Calculated properties

Formula  Case  Theory  Remark  Result
non-crystalline In-Ga oxide of metal composition In:Ga = 1:5  Ga atom (bonded to 4 O; 3.61 Å from the defect) at an O vacancy (charge 0; the missing O was bonded to 1 In and 2 Ga; nearest metals Ga at 1.3 Å, Ga at 1.8 Å, In at 2.4 Å, Ga at 3.3 Å and Ga at 3.6 Å)  LAK on r²SCAN geometries  such values missed their lab check; a learned potential made the glass  quadrupole coupling C_Q of ⁷¹Ga 22.5 MHz
Ga₂O₃ with an amorphous structure  Ga atom (bonded to 4 O; 3.63 Å from the defect) at interstitial H (charge +1; as a hydroxyl; nearest metals Ga at 2.3 Å, Ga at 2.4 Å, Ga at 2.4 Å, Ga at 2.5 Å and Ga at 2.9 Å)  r2SCAN  such values missed their lab check; a learned potential made the glass  quadrupole coupling C_Q of ⁷¹Ga 20.8 MHz; field-gradient asymmetry η 0.84
non-crystalline Ga-Zn oxide of metal composition Ga:Zn = 5:1  Ga atom (bonded to 4 O; 3.76 Å from the defect) at an O vacancy with one H 2.8 Å away (charge -1; as H on metal; the missing O was bonded to 3 Ga; the metals nearest to the vacant site are Ga at 1.5 Å, Ga at 1.6 Å, Ga at 2.3 Å, Ga at 2.9 Å and Ga at 3.1 Å)  LAK on r²SCAN geometries  such values missed their lab check; a learned potential made the glass; metals trap two of the electrons  quadrupole coupling C_Q of ⁷¹Ga 24.4 MHz
amorphous In-Ga oxide (In:Ga = 1:2)  Ga atom (bonded to 4 O; 2.63 Å from the defect) at an O vacancy (charge 0; the missing O was bonded to 3 Ga; nearest metals Ga at 1.5 Å, Ga at 1.6 Å, Ga at 2.6 Å, In at 3.1 Å and Ga at 3.4 Å)  LAK on r²SCAN geometries  such values missed their lab check; a learned potential made the glass  quadrupole coupling C_Q of ⁷¹Ga 16.7 MHz